Calculated properties

Within PBEsol on HSE06 geometries, Fe incorporated on the Ga sublattice next to the Be interstitial in GaN (gallium nitride) (charge +1, spin 2, about Cs symmetry, nucleus: Ga with 4 N at 1.92 to 1.96 Å, 2.98 Å from the atom with the most spin, mean of 2 alike) (remark: the isotropic part lacks core polarization) is found to have an isotropic hf interaction constant a of ⁶⁹Ga of 11.1 MHz and a ⁶⁹Ga anisotropic hyperfine parameter b (A∥ = a + 2b) of 1.14 MHz.